DFT results

At the r2SCAN level, Ga5AlP4Sb2 (Pmm2) (-0.75% equibiaxial strain in (001)) (remark: without LO-TO splitting) shows a top zone-centre optical mode of 418 1/cm. According to HSE06, TaNbGe (Fmmm) (ε_[001] = +2%, uniaxial) has a lowest zone-centre optic mode frequency (negative when imaginary) of 44.54 1/cm. According to r2SCAN, Ba2LuAgO4 (P4/mmm) has a hole effective mass (harmonic mean over directions) of 0.855 mₑ. At the HSE06+D3(BJ) level, Ga3Al3TeSe2S3 (P31m) (+2% equibiaxial strain in (0001)) shows a lowest zone-centre optic mode frequency (negative when imaginary) of 68.52 1/cm. At the WC level, Ta3W (P2/m) shows a DOS within ~0.2 eV of E_F of 1.016 states/eV per atom and a mean magnitude of the group velocity on the Fermi surface of 4.848 10⁵ m/s. At the HSE06 level, KY2BiO6 (R3) (8 GPa) shows a computed energy band gap of 3.36 eV. At the vdW-DF2 level, Ta3Ti2CN4 (P-6m2) shows a net magnetization of 0.05 Bohr magnetons per atom. According to PBEsol, LiSnAs (R-3m) has a lowest zone-centre optic mode frequency (negative when imaginary) of 61.29 1/cm. According to PBEsol, Ag3Te2 (P4mm) has an average volume per atom of 23.7 Å3/atom. According to PET-OMat-S (machine-learned potential), YScInN3 (I4mm) (+1.6% equibiaxial strain in (001)) has an elastic strain energy of 5.413 meV/atom and a mean in-plane stress (negative in compression) of 3.972 GPa. At the PBEsol+U level, SrCoO6I (P312) shows an electron effective mass of 0.76 mₑ. According to HSE06, ZrGe (P63/mmc) (remark: doubtful: it includes the strain energy of another functional's geometry) has a formation energy from the elements of -0.86 eV/atom. According to EAM (force field), Ta4NiCo (I422) (+1.5% uniaxial strain along [001], other dimensions held) has a lowest zone-centre optic mode frequency (negative when imaginary) of 69.70 1/cm. According to MN12-SX, B2PAs (Pmc2_1) (+1.2% equibiaxial strain in (001)) has a computed E_g (direct) of 1.633 eV. At the HSE06 level, SnGeSi (C2/m) (-2.4% equibiaxial strain in (100)) shows a computed energy band gap of 0.32 eV. At the PBEsol level, CuAl5O8 (F-43m) shows an electron effective mass of 0.37 mₑ. At the PBEsol0 level, SnSi2 (I4_1/amd) shows a computed E_g (direct) of 1.196 eV. At the PET-MAD-S 1.6 (machine-learned potential) level, In4P3As (P3m1) (+1.6% uniaxial strain along [0001]) shows an elastic strain energy of 2.195 meV/atom and an axial stress under uniaxial loading (tensile positive) of 1.697 GPa. At the optB88-vdW level, IrPtRh2 (P2/m) shows a DOS within ~0.4 eV of E_F of 1.477 states/eV per atom and an enthalpy of mixing ΔH_mix from the R-3m end members IrRh and PtRh of 27.72 meV/atom. At the PBEsol level, Zn3PI3 (Pm) shows a static dielectric constant ε_0 of 9.3. According to r2SCAN, Nb2TaMo (C2/m) (in the Nb2WMo lattice) has a ⟨d_NN⟩ of 2.784 Å and an avg. NN distance at the Ta site (8 neighbors) of 2.789 Å. At the AM05 level, MgTiZr2C (P4/mmm) shows a formation energy from the elements of -0.35 eV/atom. At the HSE06 level, TaWSe3Te (P3m1) (-1.5% equibiaxial strain in (0001)) shows a DOS within ~0.2 eV of E_F of 0.435 states/eV per atom. At the SG4 level, Hf2SiO (P6_3/mmc) (+1.5% equibiaxial strain in (0001)) shows an elastic strain energy of 3.737 meV/atom and a mean in-plane stress (negative in compression) of 2.607 GPa.